Simulation summary

According to rev-vdW-DF2, the reaction Rh(EtCp)(cod)* → Rh(cyclo[C(CHCH3)CHCHCHCH])(cod)* + H* on Rh(211) precovered with 7.9 O per nm² (1.78 nm² cell, cod: 1,5-cyclooctadiene) (remark: this method missed its lab check on clean surfaces' barriers; the barrier may be too high, as the path starts above the reactants' lowest state; the surface itself rearranges; the layer rearranges into a higher form than its reference, and a lower one may exist; any barrier to entering the layer is left out) has a transition-state energy relative to the gas-phase reactant of -0.11 eV.
According to optB88-vdW//rev-vdW-DF2, bond scission in Mo(CH<sub>2</sub>CHCH<sub>2</sub>)<sub>4</sub>* to give Mo(CH<sub>2</sub>CHCH<sub>2</sub>)<sub>3</sub>* and CH<sub>2</sub>CHCH<sub>2</sub>* on Mo(110) with a pre-existing NH adlayer of density 9.1 nm⁻² (surface cell area 1.75 nm²) (remark: the same calculation in rev-vdW-DF2 missed its lab check on clean surfaces' barriers; the layer has a lower arrangement that the search missed; any barrier to entering the layer is left out) has a transition-state energy relative to the gas-phase reactant of -0.51 eV.
At the RPBE//rev-vdW-DF2 level, SiF<sub>3</sub>CH<sub>3</sub>* → CH<sub>3</sub>* + SiF<sub>3</sub>* on the Ni/Si-terminated NiSi(010) surface (b < a < c) (remark: only an estimate, as no saddle converged) shows a transition-state energy relative to the gas-phase reactant of 1.62 eV.
At the RPBE//rev-vdW-DF2 level, the reaction Ru(PhEt)(chd)* → Ru(cyclo[CH2CHCHCHCHCH])(PhEt)* + H* on Ru(0001) precovered with 7.5 CO per nm² (1.59 nm² cell, PhEt: ethylbenzene, chd: 1,3-cyclohexadiene) (remark: any barrier to entering the layer is left out; the top lies below the separated reactants or products) shows a transition-state energy relative to the gas-phase reactant of 1.19 eV.